Computed values

LaCu3B (No. 221) / HSE / density of states within about 0.2 eV of the Fermi energy: 0.486 states/eV per atom
L12 Pt3Al, uniaxial [111] strain of -2.25%, laterally clamped / HSE / density of states within about 0.2 eV of the Fermi energy: 0.525 states/eV per atom / Fermi velocity averaged over the Fermi surface: 4.679 10⁵ m/s / total energy per atom referenced to zero strain: 9.539 meV per atom / uniaxial normal stress (compression negative): -9.921 GPa
La2AgIn3 (Cm) / r²SCAN / density of states within about 0.2 eV of the Fermi energy: 0.667 states/eV per atom / free-carrier plasma energy averaged over all directions: 2.431 eV / (ρλ)_avg over directions: 29.44 10⁻¹⁶ Ω m²
Mg2PN3 (Cmc21), -2% biaxial strain in the (100) plane / HSE06+BSE / Eb (lowest direct exciton): 0.574 eV / n at 589 nm including e–h interaction: 2.149